First-principles data

With r2SCAN ΔSCF on r2SCAN+rVV10 geometries, we obtain for a surface Ru atom (bonded to 2 H and 9 Ru, and to O of the adsorbate; level with the adsorbate-free surface's top heavy atom; one of 3 alike) beside reacted MeCHO (turned into C2H5O (with H from the slab, on Ru)) on Ru(0001) with one fcc-bound H atom per top-layer Ru atom (0.99 nm⁻² coverage) (remark: other products may be lower) an E<sub>B</sub>(Ru 3d5/2) (E<sub>F</sub> = 0, calibrated to one experimental line) of 279.98 eV, a ΔBE(Ru 3d5/2) vs. the substrate peak of -0.02 eV, a Ru 3d5/2 initial-state shift vs. the substrate line of 0.05 eV and a final-state (screening) contribution to the Ru 3d5/2 binding energy shift from the substrate line of -0.07 eV.